| formula | case | method | remark | ΔH_rxn(298 K) [eV] |
|---|---|---|---|---|
| reaction 2 Ni(iPr-dad)2(g) + SiHCl3(g) → Ni2Si(s) + 4 CH3CHCH2(g) + 4 CH3CN(g) + 4 C2H4(g) + 4 HCN(g) + 3 H2(g) + 3 HCl(g) | iPr-dad: 1,4-diisopropyl-1,4-diazabutadiene | ωB97M(2) with measured sublimation enthalpies and rev-vdW-DF2's formation energy of the solid | the same calculation in ωB97M-V missed its lab check | 12.62 |